Computed values

* PtAl2 (Fm-3m), 0.2 at.% excess Pt: r2SCAN + dilute-defect thermodynamics (remark: this method missed its lab check on diffusion in compounds; a lower path may exist) Q<sub>eff</sub> (E<sub>f</sub> + E<sub>m</sub>) for diffusion via Pt vacancies at 300 °C 5.15 eV, E<sub>a</sub> = E<sub>f</sub> + E<sub>m</sub> for diffusion mediated by Al antisite-vacancy pairs at 300 °C, effective value 6.75 eV, E<sub>a</sub> = E<sub>f</sub> + E<sub>m</sub> for diffusion mediated by Pt antisite-vacancy pairs at 300 °C, effective value 4.60 eV
* Pt<sub>2</sub>Al<sub>3</sub> (P-3m1, trigonal), Pt excess of 0.2 at.%: PBEsol + dilute-defect thermodynamics (remark: the same calculation in r2SCAN missed its lab check on diffusion in compounds; a lower path may exist) apparent activation energy for diffusion parallel to c by the Pt vacancy mechanism at 300 °C, formation and migration energies combined 5.74 eV, Arrhenius activation energy of D<sub>c</sub> for the Al antisite-vacancy pair at 300 °C, including defect formation and migration 9.54 eV, Arrhenius activation energy of D<sub>c</sub> for the Pt antisite-vacancy pair at 300 °C, including defect formation and migration 2.69 eV, Q<sub>2V</sub>,eff (∥ c, 300 °C), E<sub>f</sub>,2V + E<sub>m</sub>,2V 5.44 eV, c-axis effective activation energy for diffusion mediated by Pt interstitials at 300 °C, E<sub>f</sub> + E<sub>m</sub> 3.12 eV